DFT results

TiGe2 (titanium digermanide) (#191) / PBEsol / average Fermi velocity 5.463 10⁵ m/s / ΔE relative to Immm 200.4 meV/atom
B2 WMo (Pm-3m) / r2SCAN (remark: doubtful) / average Fermi velocity 6.010 10⁵ m/s
α-LiBi, at 1 GPa / PBE / average Fermi velocity 14.07 10⁵ m/s
YGaN2 (#123) / LDA (VWN) / average Fermi velocity 3.335 10⁵ m/s